Calculated properties

[r²SCAN+D3(BJ)] SbTeCl (#12) (remark: without LO-TO splitting): highest optical phonon frequency at Γ = 192 cm^-1
[HSE06] TaMo2SiC4 (P3m1): density of states within about 0.2 eV of the Fermi energy = 0.211 states/eV per atom
[HSE06] BeHg3TeS3 (#160), uniaxial strain ε = -2.4% along [1-100]: calculated min. direct gap = 1.224 eV, strain energy per atom = 2.348 meV per atom, uniaxial stress (tension positive) = -1.243 GPa
[PBEsol] Pd2AuSbSn (#156): formation enthalpy = -0.33 eV atom⁻¹